{"compound": "cubic NbWMoCr", "space_group": "#216", "method": "DFT (r2SCAN)", "density [g/cm³]": 11.6}
{"compound": "hexagonal W2MoSe6", "space_group": "#187", "method": "r2SCAN+rVV10", "density [g/cm³]": 8.13}
{"compound": "orthorhombic Fe2Pt3", "space_group": "#43", "method": "DFT (r2SCAN)", "density [g/cm³]": 16}
{"compound": "trigonal Mg7Al13", "space_group": "#164", "method": "DFT (r2SCAN)", "density [g/cm³]": 2.29}
{"compound": "orthorhombic Ag2PbGeS4", "space_group": "#40", "method": "DFT (r2SCAN)", "density [g/cm³]": 5.68}
{"compound": "tetragonal ZnGa2Al", "space_group": "#123", "method": "DFT (r2SCAN)", "remark": "elastically unstable", "density [g/cm³]": 5.93}
{"compound": "rhombohedral AgMn3(BO3)4", "space_group": "#155", "method": "r2SCAN+U", "density [g/cm³]": 4.39}
{"compound": "Ba2La2CoW2O12", "space_group": "R-3m", "method": "r2SCAN+U", "density [g/cm³]": 7.63}
{"compound": "tetragonal LaMg2AuIn", "space_group": "#107", "method": "DFT (r2SCAN)", "remark": "elastically unstable", "density [g/cm³]": 6.65}
{"compound": "La6Co2Al", "space_group": "Immm", "method": "DFT (r2SCAN)", "density [g/cm³]": 6.37}
{"compound": "monoclinic SrYO", "space_group": "#12", "method": "r2SCAN+rVV10", "density [g/cm³]": 3.29}
{"compound": "Pu5Ir3", "space_group": "I4/mcm", "observed": "density = 16.64 g/cm³ (W5Si3 type, approximately stoichiometric)", "method": "DFT (r2SCAN)", "density [g/cm³]": 16.6}
{"compound": "orthorhombic Ba2La3Cr3Ti2O15", "space_group": "#65", "method": "r2SCAN+U", "density [g/cm³]": 6.49}
{"compound": "MgC2O4·2H2O", "space_group": "Fddd", "method": "r2SCAN+rVV10", "density [g/cm³]": 1.95}
{"compound": "cubic NiSi64", "space_group": "#215", "method": "DFT (r2SCAN)", "density [g/cm³]": 2.39}
{"compound": "orthorhombic Ag2SbSeS2", "space_group": "#36", "method": "r2SCAN+rVV10", "density [g/cm³]": 5.25}
{"compound": "orthorhombic Co2NiGa", "space_group": "#63", "method": "DFT (r2SCAN)", "density [g/cm³]": 8.99}
{"compound": "tetragonal CaMg2Ga2", "space_group": "#139", "method": "DFT (r2SCAN)", "remark": "elastically unstable", "density [g/cm³]": 3.36}
{"compound": "monoclinic CaCuGe2O6", "space_group": "#15", "method": "DFT (r2SCAN)", "remark": "elastically unstable", "density [g/cm³]": 4.79}
{"compound": "orthorhombic Sr2BiFeO5", "space_group": "#36", "method": "r2SCAN+U", "density [g/cm³]": 6.12}
{"compound": "monoclinic SrBiGaS4", "space_group": "#11", "method": "r2SCAN+rVV10", "density [g/cm³]": 4.83}
{"compound": "tetragonal Ba2Au4Sn3Sb", "space_group": "#115", "method": "DFT (r2SCAN)", "density [g/cm³]": 9.64}
{"compound": "orthorhombic CrO(SO4)", "space_group": "#62", "method": "r2SCAN+U", "density [g/cm³]": 3.48}
{"compound": "rhombohedral GdAlO3", "space_group": "#167", "observed": "GdAlO3 (perovskite, Pnma): density = 7.44 g/cm³", "method": "DFT (r2SCAN)", "density [g/cm³]": 7.49}